SrCaHf2O6 (I-42m) by GGA-PBE => volume per atom 14 A^3/atom
Al2 Ga2 In1 N5 (R3m, rhombohedral) by DFT-LDA => lattice parameter a 2.974 angstrom, length of lattice vector c 36.69 angstrom, calculated density 6.702 g/cc, nearest-neighbor distance averaged over all atoms 2.081 angstrom, minimum first-shell coordination distance d<sub>min</sub> of In 2.242 angstrom, maximum first-shell In–neighbour separation r<sub>max</sub> 2.250 angstrom
Ir1 Li2 O3 (C2/m, monoclinic), uniaxial [001] strain of +2% by vdW-DF-cx (remark: doubtful: the gap is so narrow that the bands may be crossed or inverted) => calculated band gap 0.1 eV
Se3 W1 (P6/mmm, hexagonal) by GGA-PBE => calculated density 5.322 g/cc, nearest-neighbor distance averaged over all atoms 2.478 angstrom, lattice parameter a 9.611 angstrom, length of lattice vector c 4.924 angstrom, Se-site bond length averaged over the 2 nearest neighbours 2.484 angstrom
Hf2 Se6 Ti1 (Immm, orthorhombic) by GGA-PBE => magnetic moment per atom 0.1 μB per atom
As3 Ga1 In2 (I-4m2, tetragonal), (001)-plane biaxial strain: +2.4% by rSCAN => calculated band gap 0.0 eV
ScAlTe2H2 (Pmm2), at 8 GPa by r2SCAN meta-GGA => near-Fermi-level density of states (DOS, window half-width ≈ 0.2 eV) 0.148 states/eV per atom
hexagonal CdS, (10-10)-plane biaxial strain: +2% by GGA-PBEsol => calculated band gap 0.9 eV; vs lab value: unstrained CdS (greenockite, P63mc): band gap 2.4 eV
Nb2CSi (R-3m) by optB86b-vdW => calculated band gap 0.0 eV
Mo1 N2 Ti1 (P-6m2, hexagonal), uniaxial [1-100] strain of +2.4% by GGA-PBEsol => near-Fermi-level density of states (DOS, window half-width ≈ 0.2 eV) 0.619 states/eV per atom, average electron speed at the Fermi level 2.678 10⁵ m/s
Hf1 Nb1 O8 Ti2 (Cmm2, orthorhombic) by SCAN => largest local spin magnetic moment μ<sub>spin</sub> 0.384 μB
Co1 Ni2 Pd1 (R3m, rhombohedral) by PET-OMat-S (machine-learned potential) => lowest optical-branch frequency at the BZ center (negative for an imaginary mode) 82.30 cm^-1